First-principles data

Calculations on a Zn atom (bonded to 4 O at 1.86 to 2.18 Å) in amorphous InGaZnO4 of low density (5.53 g/cm³) (defect-free, quenched sample 2) with LAK on r2SCAN geometries (remark: such values missed their lab check; a learned potential made the glass) yield a ⁶⁷Zn NMR quadrupolar coupling parameter C_Q of -38.0 MHz.